Simulation summary

| crystal | symmetry | system | functional | static dielectric constant |
|---|---|---|---|---|
| wurtzite-derived Zn3MoN4 | - | -2% biaxial strain in the (001) plane | DFT (r2SCAN) | 13.3 |
| Na3WO3F3 | R3 | - | DFT (r2SCAN) | 5.9 |